Computed values

| Crystal | Symmetry | Method | ρ [g/cm³] |
|---|---|---|---|
| CuKRb$_2$Se$_2$ | #160 | DFT-PBEsol | 3.48 |